Simulation summary

Within r2SCAN, Au at the Σ7 (321)[-111] symmetric tilt grain boundary in bcc Mo (substituting on the most compressed Mo site, one solute atom per 0.93 nm²) (remark: this method missed its lab check) is found to have a solute segregation energy, referenced to a substitutional site in bulk Mo (negative values favour segregation) of -1.05 eV.